DFT results

1. Cd4S5SeSn4Te2 (I4mm): GGA-PBEsol density of states within about 0.4 eV of the Fermi energy 0.184 states/eV per atom
2. Ir3Rh (P4/mmm): r²SCAN+SOC density of states within about 0.4 eV of the Fermi energy 0.997 states/eV per atom
3. hP12-tungsten diboride, gallium on the boron site (site 2 of 3), 1 of 32 replaced: GGA-PBEsol density of states within about 0.4 eV of the Fermi energy 0.277 states/eV per atom
4. GaRhY (Pnma), indium on the gallium site, 1 of 8 replaced: HSE06 density of states within about 0.4 eV of the Fermi energy 0.436 states/eV per atom
5. Ba2Mg3Si4 (P-1), arsenic on the silicon site (site 2 of 4), 1 of 16 replaced: r²SCAN+SOC density of states within about 0.4 eV of the Fermi energy 0.235 states/eV per atom
6. N4Ta2TiZr (Pmm2), neutral tantalum antisite on the titanium site, cell size N_atoms = 32: optB88-vdW density of states within about 0.4 eV of the Fermi energy 0.359 states/eV per atom
7. Al2CuTi (P1), neutral copper vacancy defect, cell size N_atoms = 36: OFR2 density of states within about 0.4 eV of the Fermi energy 0.674 states/eV per atom
8. Ti3Nb2Al2 (R-3m): GGA-PBEsol density of states within about 0.4 eV of the Fermi energy 1.084 states/eV per atom
9. Bi2Pd5 (P-1), neutral palladium antisite on the bismuth site (11-fold site), cell size N_atoms = 28: HISS density of states within about 0.4 eV of the Fermi energy 0.355 states/eV per atom
10. MoNi5 (F-43m): HSE06 density of states within about 0.4 eV of the Fermi energy 0.627 states/eV per atom
11. TaSn3S6Se2, neutral S vacancy (site 6 of 6) in a sheet, 36-atom cell: HSE06 density of states within about 0.4 eV of the Fermi energy 0.151 states/eV per atom
12. Ir2PbY5 (Fmmm), neutral yttrium vacancy defect (site 2 of 3), cell size N_atoms = 32: r²SCAN+SOC density of states within about 0.4 eV of the Fermi energy 0.809 states/eV per atom
13. Ti3Mo3PtAl (R3), Cd substituting for Al, 1 in 4: r²SCAN density of states within about 0.4 eV of the Fermi energy 0.851 states/eV per atom
14. HfSeTaTe3 (Pm): HSE06 density of states within about 0.4 eV of the Fermi energy 0.367 states/eV per atom
15. Zr3Nb3C2N4 (P4mm), Pb substituting for Nb (site 1 of 3), 1 in 12: r²SCAN density of states within about 0.4 eV of the Fermi energy 0.328 states/eV per atom
16. MgRh4Sc (F-43m), lithium on the magnesium site, 1 of 4 replaced: BEEF-vdW density of states within about 0.4 eV of the Fermi energy 0.941 states/eV per atom
17. Al5Cu (P-3m1), neutral copper antisite on the aluminum site (site 3 of 3), cell size N_atoms = 24: GGA-PBEsol density of states within about 0.4 eV of the Fermi energy 0.403 states/eV per atom
18. V3CrMn (C2/c), Cd substituting for Mn, 1 in 6: GGA-PBEsol density of states within about 0.4 eV of the Fermi energy 0.760 states/eV per atom
19. Ta5VSn2 (P-4m2): r²SCAN+rVV10 density of states within about 0.4 eV of the Fermi energy 1.005 states/eV per atom
20. TiTaWAl (F-43m): BEEF-vdW density of states within about 0.4 eV of the Fermi energy 0.659 states/eV per atom
21. Pt2SrZn4 (P42/mnm): r²SCAN+SOC density of states within about 0.4 eV of the Fermi energy 0.276 states/eV per atom
22. AuIn3Ni2Y3 (P31m): HSE06 density of states within about 0.4 eV of the Fermi energy 0.440 states/eV per atom
23. RuV15 (Pm-3m): GGA-PBEsol density of states within about 0.4 eV of the Fermi energy 1.433 states/eV per atom
24. 6R-tantalum disulfide, nitrogen on the sulfur site (site 1 of 4), 1 of 16 replaced: r²SCAN+rVV10 (remark: doubtful: the cells may differ in a second way, such as a distortion that only some of them made, so their differences needn't come from the stated change) density of states within about 0.4 eV of the Fermi energy 0.446 states/eV per atom
25. AsIn4N3 (Pmm2), silicon on the indium site (next to 2 N), 1 of 16 replaced: GGA-PBEsol density of states within about 0.4 eV of the Fermi energy 0.088 states/eV per atom
26. In2Mg5Zn (C2/m): r²SCAN density of states within about 0.4 eV of the Fermi energy 0.357 states/eV per atom
27. N2TeU2 (I4/mmm), carbon on the nitrogen site, 1 of 10 replaced: BEEF-vdW density of states within about 0.4 eV of the Fermi energy 1.329 states/eV per atom, spin polarization near the Fermi level 96.92 %, net magnetic moment of the simulation cell (spin only) 19 Bohr magnetons, maximum spin magnetic moment on a single atom 1.934 Bohr magnetons
28. CsCl-type RuSi (Pm-3m), Mn substituting for Ru, 1 in 16: GGA-PBEsol density of states within about 0.4 eV of the Fermi energy 0.170 states/eV per atom
29. BaMgPdZn (R3m), neutral magnesium antisite on the palladium site, cell size N_atoms = 32: r²SCAN density of states within about 0.4 eV of the Fermi energy 0.543 states/eV per atom
30. Ag6MgY (C2/m), lead on the silver site (next to 8 Ag, 3 Mg and 1 Y), 8.33% Pb doping: HSE06 density of states within about 0.4 eV of the Fermi energy 0.281 states/eV per atom
31. C3N3Ti4V2 (P3m1): r²SCAN+rVV10 density of states within about 0.4 eV of the Fermi energy 0.424 states/eV per atom
32. Ba2In3SnZn4 (P-4m2), gold on the zinc site (site 2 of 3), 1 of 16 replaced: r²SCAN+SOC density of states within about 0.4 eV of the Fermi energy 0.396 states/eV per atom